crystal & space group & system & theory & remark & result \\
\hline
B1 ScS & - & Cr-for-Sc substitution (Cr$_\text{Sc}$), 1 in 16 & DFT (r2SCAN) & doubtful: two programs disagree under PBEsol & substitution energy 2.38 eV \\
cubic Pd$_7$Te & Fm$\bar{3}$m, no. 225 & - & DFT (PBEsol) & - & E$_{form}$ -0.14 eV/atom \\
trigonal Ag$_2$Cr$_2$TiSe$_6$ & P$\bar{3}$1m, no. 162 & (10$\bar{1}$0) surface, 16.3 Å film & HSEsol & doubtful: this k-mesh is coarse for a metal & valence band maximum below the vacuum level 5.37 eV \\
Hf2Ge & I4/mcm & Lu substituting for Hf, 1 in 16 & DFT (PBEsol) & - & mean density of states in a window of roughly ±0.4 eV centred on E$_F$ 0.520 states/eV per atom \\
tetragonal ordered Ga$_{0.4}$Al$_{0.6}$N & I4/mmm, no. 139 & (110) surface, 8.2 Å film & DFT (PBEsol) & - & valence band maximum below the vacuum level 4.63 eV \\
Y8SiAs4S3 & R-3m & neutral S-on-As antisite (site 1 of 2), 32-atom cell, from the pure elements & MACE-MPA-0 (machine-learned potential) & - & defect formation enthalpy ΔH$_f$ -0.94 eV \\
monoclinic Co$_2$Ag$_3$Cu$_2$ & Cm, no. 8 & neutral Co vacancy (V$_\text{Co}$) (next to 5 Ag, 2 Co and 5 Cu), 35-atom cell & DFT (PBEsol) & - & mean density of states in a window of roughly ±0.4 eV centred on E$_F$ 0.908 states/eV per atom; spin polarization ratio near the Fermi energy -65.71 %; total magnetization of the cell 14.69 Bohr magnetons; largest single-site spin moment (m$_{max}$) 1.671 Bohr magnetons \\
β-SeO$_2$ & Pmc2$_1$, no. 26 & Ir-for-Se substitution (Ir$_\text{Se}$) (site 2 of 2), 1 in 8 & SevenNet-0 (machine-learned potential) & doubtful: it includes the strain energy of another functional's geometry & substitution energy 2.27 eV \\
orthorhombic CaVO$_3$ & - & Na-for-Ca substitution (Na$_\text{Ca}$), 1 in 8 & PBEsol+DMFT & - & maximum long-time d-shell magnetic moment in the paramagnetic phase 0.353 Bohr magnetons; largest instantaneous d-shell moment m$_{inst}$ 1.557 Bohr magnetons \\
orthorhombic BaSiGe & Amm2, no. 38 & - & DFT (PBEsol) & - & density 5.046 g/cm³; mean nearest-neighbour distance 2.803 Å; mean nearest-neighbour (NN) distance of silicon for a coordination number of 3 2.488 Å; mean nearest-neighbour (NN) distance of germanium for a coordination number of 3 2.488 Å \\
tetragonal PbSnSe$_2$ & P4/nmm, no. 129 & (100) surface, 8.5 Å film & hybrid DFT (HSE06) & - & calculated direct gap E$_g$,dir 1.268 eV \\
monoclinic Ga$_2$Al$_3$O$_8$ & C2/m, no. 12 & - & rMS-RPBEl & doubtful: it includes the strain energy of another functional's geometry & E$_{form}$ -2.23 eV/atom \\
triclinic Y$_6$CoBr$_{10}$ & P$\bar{1}$, no. 2 & (010) surface, 8.0 Å film & r2SCAN+rVV10 & - & electron affinity (EA) 3.62 eV \\
trigonal BaSrPd$_2$Zn$_2$ & P$\bar{3}$m1, no. 164 & Au-for-Zn substitution (Au$_\text{Zn}$), 1 in 8 & optB88-vdW & doubtful & mean density of states in a window of roughly ±0.4 eV centred on E$_F$ 0.399 states/eV per atom \\
tetragonal Ti$_2$IrRh$_5$ & I4/mmm, no. 139 & - & PET-MAD-S 1.6 (machine-learned potential) & - & volume per atom 14.1 Å^3/atom \\
trigonal Eu$_2$H$_3$Cl & P$\bar{3}$m1, no. 164 & - & HISS & - & calculated largest spacing between adjacent energy levels near the Fermi level 1.839 eV; calculated occupied-unoccupied gap 1.839 eV; largest single-site spin moment (m$_{max}$) 6.813 Bohr magnetons \\
monoclinic La$_2$YAg & C2/m, no. 12 & neutral Ag self-interstitial (Ag$_\text{i}$), 32-atom cell & DFT (r2SCAN) & - & mean density of states in a window of roughly ±0.4 eV centred on E$_F$ 1.076 states/eV per atom \\
GdCd2 & P6/mmm & (11-20) surface, 7.4 Å film & DFT (r2SCAN) & - & mean density of states in a window of roughly ±0.2 eV centred on E$_F$ 0.804 states/eV per atom; spin polarization ratio near the Fermi energy 17.07 %; largest single-site spin moment (m$_{max}$) 7.699 Bohr magnetons \\
TiTaCo2 & P4/mmm & (110) surface, 8.0 Å film & HSEsol & doubtful: it includes the strain energy of another functional's geometry & surface energy per unit area 2.77 J/m² \\
tetragonal ScCo$_2$Sn & P4/mmm, no. 123 & - & DFT (r2SCAN) & - & bulk modulus B$_0$ 135 GPa \\
monoclinic CoVS$_3$ & P2$_1$/m, no. 11 & - & GAM & - & mean density of states in a window of roughly ±0.2 eV centred on E$_F$ 0.531 states/eV per atom \\
Sr2Sc2Bi2S & I4/mmm & - & DFT (r2SCAN) & - & E$_{form}$ -1.29 eV/atom \\
BaAgGa3 & I4mm & - & DFT (PBEsol) & - & bulk modulus B$_0$ 57 GPa \\
CoPdPt7 & Fmm2 & - & DFT (r2SCAN) & - & total magnetic moment per atom 0.45 μ_B/atom \\